Calculated properties

When Fe2NiAu in P4/mmm is calculated with r²SCAN, the states at Fermi level with spin-orbit coupling is 0.43 per eV per atom.
When Li3CuZr2S6 in C2/m is calculated with r²SCAN, the nearest neighbours (Zr–S) is 2.56 Å, the nearest neighbours (Cu–S) is 2.60 Å and the nearest neighbours (Li–S) is 2.60 Å.
We ran HSE06 on HoAl3B4O12 in #155 (remark: 4f levels left out) and found that its calculated least direct gap is 7.59 eV.
We ran HSE06 on Na3Cu3P2 in R-3m and found that its calculated least direct gap is 1.33 eV and its calculated band gap with spin-orbit coupling is 0.98 eV.
We ran r²SCAN on Bi4Ti5 in #87 and found that its nearest neighbours (Ti–Bi) is 2.88 Å and its nearest neighbours (Ti–Ti) is 2.99 Å.
We ran r²SCAN on Sn2NiSr in #166 and found that its interband ε2 (3 eV) is 10 and its interband ε2 (5 eV) is 8.8.
We ran r²SCAN on In3Ti4Hf2 in #12 and found that its electrons per atom (filled shells, In 5p) is 2.5 and its band centre from the Fermi level (filled shells, In 5p) is -2.53 eV.
We ran r²SCAN on Sr3ZnON2 in P4/mmm and found that its electron density of states mass is 3.2 m_e, its effective density of conduction states at 300 K is 1.5e+20 per cm³, its distance to the next conduction band is 0.00 eV, its hole mass is 0.97 m_e, its hole density of states mass is 1.8 m_e and its effective density of valence states at 300 K is 5.9e+19 per cm³.
When BiPd6Y12 in #204 is calculated with r²SCAN, the colour CIELAB (L*) is 76, the colour CIELAB (a*) is 1, the colour CIELAB (b*) is 0.00 and the colour CIELAB (C*) is 1.
When Co2Fe7Zr3 in #166 is calculated with r²SCAN, the states at the Fermi level per eV per atom of its element (Zr 4d) is 0.60, the states at the Fermi level per eV per atom of its element (Fe 3d) is 0.54 and the states at the Fermi level per eV per atom of its element (Co 3d) is 1.11.
When molybdenite (MoS2) in #194 is calculated with r2SCAN+rVV10, the electrons per atom (filled shells, Mo 4d) is 5.1, the band centre from the valence band top (filled shells, Mo 4d) is -3.69 eV, the electrons per atom (filled shells, S 3p) is 4.3 and the band centre from the valence band top (filled shells, S 3p) is -3.93 eV.
When C9H10N2O in #2 is calculated with r2SCAN+rVV10, the energy above hull is 176 meV/atom, the cohesive energy is 4.92 eV/atom and the density is 1.45 g/cm³.